According to PBEsol, L12 Rh₃Ta (remark: without LO-TO splitting) has a highest Γ-point phonon frequency of 229 1/cm.